Simulation summary

* Ir5Co (P4/mmm, tetragonal): r2SCAN lowest optical-branch frequency at the BZ center (negative for an imaginary mode) 81.22 cm-1
* Sr4BaTe5 (I4/mmm): PBEsol (remark: without LO-TO splitting) ω_max(Γ) 140 cm-1
* AlGa3SbP2N (Pmm2, orthorhombic): r2SCAN mean density of states in a window of roughly ±0.4 eV centred on E_F 0.071 states/eV per atom, Γ-point frequency of the computational cell's topmost phonon branch 530.8 cm-1, mixing enthalpy with respect to Pmm2 Ga3AlSb3N and Pmm2 Ga3AlP3N 13.20 meV atom⁻¹
* AlGa6AsSb6 (Imm2, orthorhombic): SG4 computed band gap E_g 0.26 eV
* K3HCl2 (P-3m1, trigonal), -1.5% uniaxial deformation along [11-20]: PBEsol lowest optical-branch frequency at the BZ center (negative for an imaginary mode) 66.07 cm-1, ⟨ε_∞⟩ 2.517, long-wavelength refractive index n_∞ averaged over polarisation directions 1.587
* Al2ZnSc3 (P4/mmm, tetragonal): r2SCAN lattice parameter along the a axis 3.313 angstrom, unit-cell edge length c 10.38 angstrom, ρ 3.708 g cm⁻³, avg. NN distance r_NN 2.899 angstrom, shortest center-to-vertex distance in the Zn coordination polyhedron 2.864 angstrom, longest Zn bond length in the first coordination shell 2.864 angstrom
* FeO2 (P4_2nm, tetragonal): WC magnetization M 0.00 μ_B/atom
* ordered In0.4Ga0.4Al0.2P (R3m, rhombohedral): PET-OMAD-S (machine-learned potential) bulk modulus B_0 73 GPa
* CaO4Br2 (Ccce, orthorhombic), in the unit cell of SrO4Br2: HSE06+D3 lowest optical-branch frequency at the BZ center (negative for an imaginary mode) 73.74 cm-1
* alpha-VSr2O4 (I4/mmm, tetragonal), biaxially strained by +0.8% in the (100) plane: PBEsol magnetization M 0.12 μ_B/atom
* Al4PdNiRu4 (Amm2, orthorhombic): MACE-MPA-0 (machine-learned potential) (remark: without LO-TO splitting) ω_max(Γ) 306 cm-1
* YTeH (P6_3/mmc, hexagonal): optPBE-vdW bulk modulus B_0 68 GPa
* zinc-blende AlAs (F-43m, cubic), biaxially strained by -2% in the (111) plane: r2SCAN lattice parameter along the a axis 5.622 angstrom, ρ 3.812 g cm⁻³, avg. NN distance r_NN 2.428 angstrom, shortest center-to-vertex distance in the As coordination polyhedron 2.428 angstrom, longest As bond length in the first coordination shell 2.454 angstrom, out-of-plane strain ε_⊥ for the (111) orientation 1.002 % [experiment: unstrained AlAs (cubic, F-43m): a = 5.66 Å (single crystal, 300 K), density = 3.76 g/cm³ (300 K)]
* SeS2 (C2, monoclinic), +0.5% uniaxial deformation along [010]: r²SCAN+rVV10 computed band gap E_g 1.68 eV
* AlCuTe2 (P-4m2, tetragonal): r2SCAN computed minimum direct energy gap 1.144 eV [experiment: AlCuTe2 (I-42d): band gap = 2.06 eV]
* ordered Li3Sb0.5As0.5 (P-3m1, trigonal), periodic 2/2 multilayer: PBEsol+D3 volume 17.0 Å³/atom
* CoPSe (P2_13, cubic), in the unit cell of RhPSe: LDA lowest optical-branch frequency at the BZ center (negative for an imaginary mode) 142.7 cm-1
* AgSrSCl (P4/nmm, tetragonal): r2SCAN computed band gap E_g 1.67 eV
* CdSr3S4 (Pm-3m, cubic): r2SCAN (remark: doubtful) hole effective mass m_h* harmonically averaged over directions 0.706 m_0
* TiSe2I2 (C2/m, monoclinic), in the unit cell of ZrSe2I2: HSE06+D3 computed band gap E_g 1.74 eV
* ScK2RbCl6 (R-3, rhombohedral), +1.5% uniaxial deformation along [11-20]: r2SCAN static k value 5.7
* Cu2ZnSiS4 (Pc), +2.4% biaxial strain in the (100) plane: PBEsol (remark: without LO-TO splitting) ω_max(Γ) 488 cm-1
* AlZnSbTe (R3m, rhombohedral): r2SCAN volume 29.0 Å³/atom
* NbHfO4 (I-4m2, tetragonal), at 12 gigapascals: PBEsol mean density of states in a window of roughly ±0.2 eV centred on E_F 0.631 states/eV per atom, ħω_p (directional average) 2.869 eV, intraband plasma frequency ω_p (E ∥ ab) 3.231 eV, unscreened plasma frequency along c 1.952 eV, product of resistivity and electron mean free path, averaged over directions 16.28 10⁻¹⁶ Ω m², in-plane ρλ product 14.58 10⁻¹⁶ Ω m²